DFT results

amorphous oxide with a metal composition of In:Ga:Zn = 2:1:1, nearest metal to an H on metal at interstitial H (charge -1) / HSE06 on r²SCAN geometries (remark: such values missed their lab check, which had only other elements; a learned potential made the glass; some sites aren't minima in HSE06; some sites include a lasting rearrangement of the glass; most sites probably have a lower form) / average magnitude of C_Q = e²qQ/h for ¹¹⁵In over 14 sites where the species is In: 250 MHz / minimum magnitude of the ¹¹⁵In quadrupolar coupling constant C_Q over 14 In sites: 127 MHz / maximum magnitude of the ¹¹⁵In quadrupolar coupling constant C_Q over 14 In sites: 416 MHz / 1σ spread in the magnitude of C_Q(¹¹⁵In) across 14 In sites: 87 MHz / size of the quadrupole coupling C_Q of ¹¹⁵In, mean over the 10 sites where it's bonded to 5 O and 1 H: 248 MHz
amorphous ternary oxide containing indium and zinc in a mole ratio of 2 to 1, metal with a share of the trapped electrons at an O vacancy (charge 0) / LAK on r²SCAN geometries (remark: such values missed their lab check, which had only other elements; a learned potential made the glass; some sites may ionize in a larger cell; some sites aren't minima in HSE06; some sites include a lasting rearrangement of the glass) / absolute value of C_Q(¹¹⁵In), averaged over the 3 sites with 5-fold oxygen coordination: 133 MHz